| crystal | symmetry | method | remark | formation energy per atom [eV per atom] |
|---|---|---|---|---|
| La7Pd3 | #186 | optB86b-vdW | doubtful: it includes the strain energy of another functional's geometry | -0.50 |